Simulation summary

- AgPu2S4 (Fd-3m): r²SCAN+rVV10 site moments (Pu) 4.38 μB, site moments (S) -0.10 μB
- Co12Fe5Y2 (R-3m): r²SCAN site moments (Y) -0.31 μB
- Cs2Pu2F7 (Cmmm): r²SCAN site moments (Pu) 4.81 μB
- BCrF5 (C2/c): r²SCAN+U site moments (Cr) 3.10 μB